Simulation summary

Crystal  Space group  Case  Functional  Remark  Work function [eV]
LaAuZn2(001) slab  Cmcm  13.5 Å thick film  r2SCAN  -  3.9
SrNbIr  P4/nmm  (100) surface, 9.1 Å film  PBEsol  -  3.3
In6AsSb5  Amm2  (010) surface, 8.9 Å film  vdW-DF-cx  -  4.3
Fe3Co2Ni(11-20) slab  P3m1  7.3 Å thick film  HSE06  not the ground state  4.0